Simulation summary

According to r2SCAN, F diffusion along a Σ9 symmetric tilt grain boundary in bcc W with (221) boundary plane and [1-10] tilt axis (remark: this method missed its lab check; may depend on the cell's width) has a segregation energy from its most stable site in bulk W (negative if bound) of -3.68 eV.